Computed values

DFT-r2SCAN run on Zn replacing Ge or Si at the interface between Ge and the Si(110) substrate, 1.59 × 10¹⁴ atoms per square centimeter finished: energy at the substitutional site in the second Ge atomic layer relative to the main interface site = 0.00 eV, relative energy when substituting for Ge in the bulk-like region of Ge (main interface site = 0) = -0.11 eV
r2SCAN with hybrid band edges run on a-Zr0.9Hf0.1O2/GaN heterojunction (remark: a learned potential made the glass; this method failed a lab check: barrier for electrons) finished: conduction band offset (insulator relative to the semiconductor) = 1.367 eV